DFT results

Sc4Au3Ge (space group R-3m) | HSE06 hybrid DFT | DOS near EF (about ±0.4 eV) 0.438 states/eV per atom
MgYAu2 intermetallic (space group Fm-3m, cubic), Mg-site In, substitution level 1/8 | r2SCAN meta-GGA | energy of substitution 0.04 eV
GeSi11 (space group R3), Al substituting for Ge, 1 in 4 | PET-OMat-S (machine-learned potential) | energy of substitution 0.53 eV
Bi3SbTe2 (space group C2/c), (010) surface, 7.0 Å film | vdW-DF-cx | DOS near EF (about ±0.2 eV) 0.486 states/eV per atom
barium bismuth niobium oxide Ba2BiNbO6 (space group R3, rhombohedral), neutral Nb on the Ba site (site 1 of 2), 30 atoms per supercell | r2SCAN meta-GGA | mean outward relaxation of the nearest neighbours around the defect -0.676 Å | maximum change in position of a host atom 0.917 Å
SiGeO4 (space group Cmmm), Sb substituting for Si, 1 in 4 | GGA-PBEsol (remark: doubtful) | energy of substitution 5.96 eV
nickel gallium germanide Ni4Ga3Ge (space group R3, rhombohedral), neutral N in an interstitial position, 32 atoms per supercell | HISS | DOS near EF (about ±0.4 eV) 0.208 states/eV per atom
potassium cadmium zinc arsenide KCd2Zn2As3 (space group R-3m, rhombohedral), (11-20) slab, d_slab = 4.2 Å | r2SCAN meta-GGA | E_vac − E_CBM 2.60 eV